Calculated properties

harmonic transition-state theory on RPBE//rev-vdW-DF2 gives *MoO2Br2 → *MoOBr2 + *O on Mo(110) predosed with hydrogen to 5.3 atoms nm⁻² (periodic surface cell of 1.12 square nanometres) (remark: the barrier may be too high, as the path starts above the reactants' lowest state; may be too fast, as any rise to the separated fragments isn't counted) a common logarithm of the reaction probability per surface collision from the gas phase at 300 °C, layer blocking not included of 0.0.

harmonic transition-state theory on RPBE//rev-vdW-DF2 predicts that the reaction Rh(acac)(cod)* → Rh(cod)* + acac* on Rh(111) precovered with 1.3 acac per nm² (1.57 nm² cell, acac: acetylacetonate, cod: 1,5-cyclooctadiene) (remark: may be too fast, as any rise to the separated fragments isn't counted) has a common logarithm of the reaction probability per surface collision from the gas phase at 300 °C, layer blocking not included of -19.9.